DFT results

* Si: silicon with 3 C, 1 O and 1 H added, in charge state −1, structure 099a56: PBEsol energy referenced to the starting point -1.06 eV